Simulation summary

ordered Ta0.5Nb0.5W3 (P4/mmm, no. 123) / mBEEF / ΔE_f -0.09 eV/atom
B2Co2Y (I4/mmm, no. 139) / PET-OMat-S (machine-learned potential) / ΔE_f -0.57 eV/atom
Mg2PbHg3Se3Te3 (Cm) / WC (remark: doubtful: it includes the strain energy of another functional's geometry) / ΔE_f -0.49 eV/atom
AsCdSbSr2 (Cmc21, no. 36) / LDA / ΔE_f -0.94 eV/atom